Calculated properties

At the PBEsol level, a C substitutional on N (4-fold site) in magnesium silicon nitride (space group R3m, No. 160) (dopant: C, 12.5%) shows a lattice parameter along the a axis of 3.072 Å, a length of lattice vector c of 16.18 Å, an average nearest-neighbor distance at the doped site of 1.721 Å and a volume change per atom of 1.530 %.

At the PBEsol level, a N substitutional on C (site 1 of 3) in Ta$_5$ZrC$_6$ (space group P-3m1, No. 164) (1-in-24 replacement) shows a density of states N(E) averaged over approximately E$_F$ ± 0.4 eV of 0.296 states/eV per atom.

According to r2SCAN, a neutral vacancy on the S sublattice in chalcopyrite copper aluminum disulfide (simulation box of 32 atoms) has an average outward relaxation of the first-neighbor shell around the defect of 0.073 Å and a maximum host-atom displacement Δr$_{max}$ of 0.547 Å.

According to PBE, the (110) surface plane of zincblende gallium antimonide (space group F-43m, No. 216) (6.6 Å thick film) has a surface energy per unit area of 0.47 J/m².

At the PBE level, a neutral La interstitial in hexagonal La2O3 (space group P-3m1) (30-atom cell, La-rich) (remark: doubtful: it includes the strain energy of another functional's geometry) shows an E$_{form}$ of 6.40 eV.

According to HSE06@PBE, the (100) surface plane of Al$_2$GaP$_3$ (space group I-4m2, No. 119) (7.8 Å thick film) has a VBM depth below vacuum of 6.11 eV.

According to RPBE, AuW$_3$ (space group Fm-3m, No. 225) (remark: doubtful: the cell and its end members may not have kept one structure) has an enthalpy of mixing ΔH$_{mix}$ with respect to pure Im-3m gold and Im-3m tungsten of 566.7 meV/atom.

According to PBEsol, the (11-20) surface plane of Al$_2$GaPAs$_2$ (space group P3m1, No. 156) (5.9 Å thick film) has a VBM depth below vacuum of 5.37 eV.

According to LDA, pyrite-type platinum diantimonide (space group Pa-3, No. 205) has a density of states N(E) averaged over approximately E$_F$ ± 0.4 eV of 0.210 states/eV per atom.

According to r2SCAN, VNbTa$_2$N$_4$ (space group Cm, No. 8) has a density of states N(E) averaged over approximately E$_F$ ± 0.4 eV of 0.089 states/eV per atom.

At the PET-OMAD-S (machine-learned potential) level, a neutral N interstitial in Zr$_2$HfN$_3$ (space group P-3m1, No. 164) (24-atom simulation cell, with respect to the elemental phases) shows an E$_{form}$ of 3.31 eV.

At the PBEsol level, InTaScC (space group P-6m2, No. 187) shows a density of states N(E) averaged over approximately E$_F$ ± 0.4 eV of 0.364 states/eV per atom.

According to r2SCAN, neutral O in an interstitial position in Mn$_3$MgF$_8$ (space group Immm, No. 71) (simulation box of 24 atoms) has a net spin magnetization integrated over the cell of 10 Bohr magnetons and a max. atomic spin moment m$_s$ of 4.621 Bohr magnetons.

At the PBEsol level, chernovite-(Y) (yttrium arsenate) shows an average electronic part of the relative permittivity of 3.648, a direction-averaged n(0) of 1.910 and a birefringence n$_∥$ − n$_⊥$ relative to the optic axis of 0.137.

At the r2SCAN level, the (100) surface plane of Ga$_3$AsSb$_2$ (space group I-4m2, No. 119) (8.5 Å thick film) shows an electron affinity (EA) of 4.08 eV.

According to MEAM (force field), PtNi5 (space group C2/m) has a Voigt–Reuss–Hill shear modulus of 83.85 GPa, a VRH-averaged elastic modulus E of 220.8 GPa, a Poisson's ratio (Hill) of 0.317, an aggregate compressional wave velocity V$_P$ of 5.208 km s⁻¹, a transverse elastic wave velocity in the polycrystal of 2.698 km s⁻¹ and a θ$_D$ from elastic constants of 395.6 K.

At the PBE0 level, SnSiGe2 (space group P-4m2) shows a computed widest DOS gap near the Fermi level E$_F$ of 1.221 eV and a computed ε(lowest unoccupied) − ε(highest occupied) of 1.221 eV.

According to r2SCAN, the (10-10) surface of PbCdSSe (space group P63mc) (7.1 Å film) has an avg. NN distance r$_{NN}$ of 2.640 Å, a separation of the film's two opposite outermost atomic planes of 8.046 Å and a closest atom–atom distance of 2.508 Å.

At the LDA level, a sheet of Sn$_2$WNbS$_8$ (space group Cm, No. 8) (1 monolayer) shows a density of states N(E) averaged over approximately E$_F$ ± 0.2 eV of 0.393 states/eV per atom.

According to r2SCAN, a neutral O vacancy (next to 1 Mg, 1 Si and 2 Zn) in MgZnSiO4 (space group Imma) (28-atom cell, from the pure elements) has an E$_{form}$ of 5.63 eV.

According to PET-OMat-S (machine-learned potential), a neutral vacancy on the La sublattice in Pb$_2$La$_3$Ca$_3$ (space group R-3m, No. 166) (32-atom simulation cell, with respect to the elemental phases) has an E$_{form}$ of 0.91 eV.

At the r2SCAN level, Hf substituting for Y in AuCu3-type YSn3 (space group Pm-3m) (25% Hf) shows a lattice parameter along the a axis of 4.667 Å, an average distance from the dopant site to its 12 nearest neighbors of 3.238 Å and a volume change per atom of -1.896 %.

At the rev-vdW-DF2 level, GeSb2Se4 (space group R3m) shows a lattice parameter along the a axis of 4.023 Å, a length of lattice vector c of 39.01 Å, a theoretical density of 5.757 g/cm3, an avg. NN distance r$_{NN}$ of 2.792 Å and a mean interlayer d-spacing of 13.00 Å.

According to r²SCAN+D3(BJ), neutral O in an interstitial position in Sb$_2$SeTe$_2$ (space group P1, No. 1) (simulation box of 30 atoms) has a maximum host-atom displacement Δr$_{max}$ of 0.563 Å.

At the r2SCAN level, Mn$_2$ZnSe$_4$ (space group Fd-3m, No. 227) shows a net magnetization of 1.14 μB/atom.

At the PBEsol level, the (111) surface plane of L12 In$_3$Sc (5.1 Å thick film) shows a work function φ of 3.86 eV.

According to MACE-MPA-0 (machine-learned potential), Hf$_4$N$_3$ (space group R3m, No. 160) has a cell volume per atom of 13.3 Å3/atom.

According to PBEsol, the (11-20) surface plane of AlAgCo (space group P3m1, No. 156) (4.2 Å thick film) (remark: doubtful: it includes the strain energy of another functional's geometry) has a surface energy per unit area of 1.71 J/m².

At the r2SCAN level, wurtzite CdS (space group P63mc) shows a computed widest DOS gap near the Fermi level E$_F$ of 1.523 eV and a computed ε(lowest unoccupied) − ε(highest occupied) of 1.523 eV. When it is measured, the band gap is 2.4 eV (295 K).

At the PBE+D3 level, a neutral O interstitial in Al2PAs (space group P-4m2) (32-atom cell, from the pure elements) (remark: doubtful: it includes the strain energy of another functional's geometry) shows an E$_{form}$ of -1.69 eV.

At the SevenNet-l3i5 (machine-learned potential) level, the (010) surface plane of TiTaO$_4$ (space group Cmmm, No. 65) (6.8 Å thick film) shows a surface energy per unit area of 0.52 J/m².

At the PBE level, a Sn substitutional on As (site 2 of 5) in ordered Ga$_{0.6}$Al$_{0.4}$As (space group R3m, No. 160) (dopant: Sn, 20%) shows a lattice parameter along the a axis of 4.075 Å, a length of lattice vector c of 51.72 Å, an average distance from the dopant site to its 4 nearest neighbors of 2.694 Å and a volume change per atom of 4.756 %.